Simulation summary

- Sr2CaWO6 [P21/c], electrons: HSE06 with spin–orbit coupling maximum PF/τ at room temperature 13 ×10¹⁰ W/(m K² s), maximum PF/τ at 600 K 33 ×10¹⁰ W/(m K² s), maximum PF/τ at 900 K 42 ×10¹⁰ W/(m K² s)
- aluminum fluoride [Im3̄, cubic], electrons as charge carriers: HSE06 with spin–orbit coupling maximum PF/τ at room temperature 3.1 ×10¹⁰ W/(m K² s), maximum PF/τ at 600 K 8.7 ×10¹⁰ W/(m K² s), maximum PF/τ at 900 K 16 ×10¹⁰ W/(m K² s)
- K3MnCrO8 [R3m], holes: HSE06 with spin–orbit coupling maximum PF/τ at room temperature 6.7 ×10¹⁰ W/(m K² s), maximum PF/τ at 600 K 13 ×10¹⁰ W/(m K² s), maximum PF/τ at 900 K 14 ×10¹⁰ W/(m K² s)
- BaZrWO6 [P-31c], holes: HSE06 with spin–orbit coupling maximum PF/τ at room temperature 7.6 ×10¹⁰ W/(m K² s), maximum PF/τ at 600 K 15 ×10¹⁰ W/(m K² s), maximum PF/τ at 900 K 20 ×10¹⁰ W/(m K² s)
- NbAs [I41md], electrons: HSE06 with spin–orbit coupling peak thermoelectric power factor per relaxation time at 600 K for a thermopower magnitude of 100 μV/K or more 67 ×10¹⁰ W/(m K² s)
- PbReO4Cl [Pmn21], electrons: HSE06 with spin–orbit coupling maximum PF/τ at room temperature 12 ×10¹⁰ W/(m K² s), maximum PF/τ at 600 K 17 ×10¹⁰ W/(m K² s), maximum PF/τ at 900 K 19 ×10¹⁰ W/(m K² s)
- K₂BaMo₂O₈ [R3̄m, rhombohedral], electrons as charge carriers: r2SCAN with spin–orbit coupling maximum PF/τ at room temperature 12 ×10¹⁰ W/(m K² s), maximum PF/τ at 600 K 14 ×10¹⁰ W/(m K² s), maximum PF/τ at 900 K 14 ×10¹⁰ W/(m K² s)
- LiBaAlF₆ [P2₁/c, monoclinic], electrons as charge carriers: HSE06 with spin–orbit coupling maximum PF/τ at room temperature 3.1 ×10¹⁰ W/(m K² s), maximum PF/τ at 600 K 8.6 ×10¹⁰ W/(m K² s), maximum PF/τ at 900 K 15 ×10¹⁰ W/(m K² s)